Computed values

Q: What does HISS+SOC give for a nanosheet of PtPdTe3S [P3m1] (layer number N = 1) (remark: doubtful: the average over energy may be far from the value at the Fermi level itself, and can even change the other way)?
A: The electronic density of states near the Fermi level (within about 0.2 eV) is 0.414 states/eV per atom.